Simulation summary

HSE12s gives the (100) facet of Sn5Se5S (C2/m) (18.3-Å-thick slab) (remark: doubtful: it includes the strain energy of another functional's geometry) a surface energy σ of 0.4 J/m^2.
SevenNet-l3i5 (machine-learned potential) gives the (001) facet of La4YSe5 (I4/m) (11.9-Å-thick slab) a surface energy σ of 0.4 J/m^2.
DFT-LDA gives the (110) facet of CaScHf2N4 (Imma) (4.6-Å-thick slab) (remark: doubtful: it includes the strain energy of another functional's geometry) a surface energy σ of 1.7 J/m^2.
DFT (r2SCAN) gives the (010) facet of Pd5Au2Zn2 (C2/m) (7.9-Å-thick slab) a surface energy σ of 1.5 J/m^2.
r²SCAN+SOC predicts that the (100) facet of PdAu (Pmma) (11.7-Å-thick slab) (remark: doubtful: it includes the strain energy of another functional's geometry) has a surface energy σ of 1.2 J/m^2.
DFT (PBEsol) gives the (100) facet of LaZr2Ga2 (I4/mmm) (4.3-Å-thick slab) a surface energy σ of 1.5 J/m^2.
PET-OMat-S (machine-learned potential) predicts that the (11-20) facet of Ca2LaAg2Ge2 (R-3m) (4.6-Å-thick slab) has a surface energy σ of 0.6 J/m^2.
MS-B86bl gives the (100) facet of CaPd2InGa (P4/nmm) (6.5-Å-thick slab) (remark: doubtful: it includes the strain energy of another functional's geometry) a surface energy σ of 0.9 J/m^2.
MS-B86bl gives the (101) facet of VRh (P4/mmm) (6.5-Å-thick slab) a surface energy σ of 2.5 J/m^2.
DFT-LDA predicts that the (100) facet of LaNi2SnP (P4/nmm) (10.6-Å-thick slab) (remark: doubtful: it includes the strain energy of another functional's geometry) has a surface energy σ of 1.3 J/m^2.
hybrid DFT (HSE06) gives the (11-20) facet of YScCu2Ga2 (P-3m1) (6.4-Å-thick slab) (remark: doubtful: it includes the strain energy of another functional's geometry) a surface energy σ of 1.6 J/m^2.
PBEsol+D3(BJ) gives the (110) surface of Cu4Zn4Al (I4/mmm) (11.0 Å film) (remark: doubtful: it includes the strain energy of another functional's geometry) a surface energy σ of 2.3 J/m^2.
DFT (PBEsol) predicts that the (0001) surface of Au6AgSn8 (R-3) (12.5 Å film) has a surface energy σ of 0.4 J/m^2.
DFT-LDA predicts that the (10-10) facet of CoGa2Al6 (P-62m) (5.9-Å-thick slab) (remark: doubtful: it includes the strain energy of another functional's geometry) has a surface energy σ of 1.1 J/m^2.
AM05 gives the (11-20) surface of BaCaCu2Si2 (P-3m1) (6.1 Å film) a surface energy σ of 1.1 J/m^2.
BLYP predicts that the (110) facet of La4YCu5 (P4/mmm) (5.0-Å-thick slab) (remark: doubtful: it includes the strain energy of another functional's geometry) has a surface energy σ of 0.7 J/m^2.